Simulation summary

PBE+D3(BJ) predicts that a Cd-for-Ga substitution (next to 1 Ga and 3 S) in rhombohedral Ga2SeS [R3m] (dopant: Cd, 12.5%) (remark: doubtful) has a net spin moment of the cell of 0.338 μB and a largest spin moment on one atom of 0.042 μB.